| crystal | method | valence offset (film less substrate) [eV] | conduction offset (film less substrate) [eV] |
|---|---|---|---|
| Pm-3m Ca3SnO(110) on Imma Ca3GeO(121) | r2SCAN+rVV10 with HSE06 band edges | 0.370 | 0.000981 |